Computed values

| formula | space group | functional | transverse wave speed cT in a polycrystalline solid [km/s] | Debye temperature ΘD from the average sound velocity [K] |
|---|---|---|---|---|
| Rh2Ni3 | I4/mmm | PBEsol | 3.104 | 454.8 |
| HfTi3Sn8 | P422 | PBEsol | 1.905 | 225.5 |
| Mg2Zn2SeTe3 | Cm | PBEsol | 1.923 | 209.3 |
| ZnAlInTiO6 | R3 | LDA+U | 3.564 | 550.2 |
| BaSr5Si2O10 | Fmm2 | PBEsol | 2.676 | 365.0 |
| Ba2Au2Ag2SnGe3 | C2 | r2SCAN | 1.971 | 227.4 |
| Al3P2As | I-4m2 | PBEsol | 3.912 | 467.9 |
| NaAg3Br3I | P4/mmm | SG4 | 1.349 | 155.8 |
| BeTe | P42/mnm | LDA | 2.102 | 248.4 |
| Ca4La3YZn4 | Cm | SevenNet-0 (machine-learned potential) | 1.671 | 180.0 |
| RbNaCdO2 | C2/m | PBEsol | 2.065 | 262.4 |
| Cr3MoRu2 | R-3m | MACE-MPA-0 (machine-learned potential) | 3.341 | 473.5 |
| BaCd3Sn2O8 | Pm | PBEsol | 2.055 | 289.8 |
| La5YSnSiC2 | Immm | PBEsol | 2.699 | 301.2 |
| ZnCd4SSe4 | Imm2 | PBEsol | 1.791 | 202.2 |
| Ba4Sc4AsP3 | I4mm | MACE-MPA-0 (machine-learned potential) | 1.528 | 160.7 |